{"compound": "Cu4Ag3", "space_group": "I4/mmm", "method": "DFT (r2SCAN)", "calculated density [g/cc]": 9.82, "E_compound − E_competing phases [meV atom⁻¹]": 57, "cohesive energy Ec [eV atom⁻¹]": 3.40, "density of states at the Fermi energy [per eV per atom]": 0.29}